DFT results

Zn-for-Ga substitution in a freestanding monolayer of GaTe / r2SCAN+rVV10 (remark: not checked against measurements) / formation energy when neutral (from hcp Zn and solid Ga) 0.77 eV